formula & symmetry & theory & mixing energy relative to HgP2 and HgAs2 in the Pna21 structure [meV per atom] \\
\hline
Hg2As3P & Pc & HISS & 19.43 \\